At the rev-vdW-DF2 level, adsorbed Al(CH3)2Cl on the mixed Al/Ni-terminated (110) surface of NiAl with an ethylcyclopentadienyl (EtCp) precoverage of 3.0 per nm² (1.64 nm² cell) (remark: it may split as it lands) shows an Al-C bond length of the adsorbed species of 1.97 Å and an Al-Cl bond length of the adsorbed species of 2.22 Å.